Simulation summary

Formula  Symmetry  System  Functional  Remark  Surface energy γ [J m-2]
TaMnCo4  F-43m  (210) surface plane  DFT (r2SCAN)  -  2.8
zinc-blende CdSe  F-43m  (110) surface  DFT (r2SCAN)  -  0.4
Li3BP2O8  P-1  (1-10) surface plane  DFT (r2SCAN)  -  0.6
InSnF3  Cm  (11-2) surface  r²SCAN+rVV10  -  0.2
V8Co  R-3  (21-31) surface plane  DFT (r2SCAN)  -  2.8
Y5Al3C4  P4/mbm  (100) surface  DFT (r2SCAN)  -  1.6
KSnSb  P63mc  (0001) surface plane  DFT (r2SCAN)  may be polar  0.6
Ca5Si3F  I4/mcm  (102) surface plane  DFT (r2SCAN)  -  0.8
Mg2Ni7  C2/m  (11-1) surface plane  DFT (r2SCAN)  -  1.9
CaGeN  P4/nmm  (110) surface  DFT (r2SCAN)  -  0.5
Zn3SeS2  Cc  (33-1) surface plane  r²SCAN+rVV10  -  0.6
Mg2Ni2H5  P4/mmm  (103) surface plane, NM calculation  DFT-PBEsol  -  0.9
BaLaAuS3  Cmcm  (132) surface plane  r²SCAN+rVV10  -  0.7
Ag3AsSe3  R3c  (10-11) surface plane  DFT (r2SCAN)  -  0.2
TaGe  P213  (201) surface plane  DFT (r2SCAN)  -  2.1
Ni2RhP  Cmcm  (130) surface plane, NM calculation  DFT (r2SCAN)  -  1.9
K3SiTe3  C2/m  (010) surface plane  DFT (r2SCAN)  -  0.2
Sc2V4O9  P-3c1  (0001) surface  DFT (r2SCAN)  -  1.5
D019 Fe3Ge  P63/mmc  (10-10) surface plane  DFT (r2SCAN)  -  1.5
CoNi  P-6m2  (10-10) surface  DFT (r2SCAN)  -  2.4
ZnZrF6  Fm-3m  (100) surface  DFT (r2SCAN)  may be polar  1.8
Ti4Cr2Ge5  Ibam  (011) surface, no spin  DFT-PBEsol  -  1.9
scheelite-type PbMoO4  -  (101) surface plane  DFT (r2SCAN)  -  0.3
Si2N3H  Cmc21  (110) surface plane  DFT (r2SCAN)  -  1.8